Formula & Symmetry & System & Theory & Remark & Result \\
\hline
Ta3Ni & No. 223 & neutral Ta vacancy, supercell size: 32 atoms & v2-sregTM & - & N(E) within ~0.4 eV of EF 0.876 states/eV per atom \\
Y2C (diyttrium carbide) & No. 227 & (001) face, 12.8-Å-thick slab & MS0 & doubtful: it includes the strain energy of another functional's geometry & specific surface energy 0.9 J m⁻² \\
BaYAg2 & No. 123 & - & PBEsol & - & lowest optical phonon frequency at Γ (imaginary shown as negative) 56.95 1/cm \\
Rb2VAs2 & Ibam & - & B3PW91 & - & calculated maximum gap around the Fermi energy 1.035 eV; calculated HOMO-LUMO energy gap ΔEHL 1.035 eV; maximum local spin moment 1.668 Bohr magnetons \\
Li2O (lithium oxide) & No. 136 & (001) face, 10.7-Å-thick slab & r2SCAN+D4 & - & calculated min. direct gap 3.704 eV \\
CaSn2 & - & thin (10-10)-oriented layer, t ≈ 12 Å, outermost Sn atoms replaced with Pb & LDA & doubtful & work function 4.3 eV \\
BaRh2GaAs & No. 107 & (100) face, 6.3-Å-thick slab & PBEsol & - & specific surface energy 1.3 J m⁻² \\
RbNaMg2P2 & No. 99 & - & PBEsol & - & calculated maximum gap around the Fermi energy 1.228 eV; calculated HOMO-LUMO energy gap ΔEHL 1.228 eV \\
YTaGe & No. 129 & (100) face, 4.0-Å-thick slab & r2SCAN+SOC & - & N(E) within ~0.2 eV of EF 1.114 states/eV per atom \\
Au6In2Sn & No. 12 & (100) face, 6.5-Å-thick slab & HSE06 & - & N(E) within ~0.2 eV of EF 0.325 states/eV per atom \\
FeCoPtNi & I-4m2 & (100) surface, 5.5 Å film & r2SCAN+rVV10 & doubtful: it includes the strain energy of another functional's geometry & specific surface energy 2.8 J m⁻² \\
SrCa8Mg4 & No. 139 & - & HSE06 & - & N(E) within ~0.4 eV of EF 0.792 states/eV per atom \\
PtTe & R-3m & Se substituting for Pt, 1 in 14 & rVV10 & - & N(E) within ~0.4 eV of EF 0.519 states/eV per atom \\
MnRuNiAl & No. 216 & - & PBEsol & - & total magnetic moment per atom 1.0 μB/atom \\
KCuTe & - & thin (11-20)-oriented layer, thickness ≈ 11 Å, indices referred to the ordered cell & TASK & - & ionization potential 3.7 eV \\
TiGeO4 & C2/m & (110) surface, 10.5 Å film & HSE06 & - & ionization potential 8.7 eV \\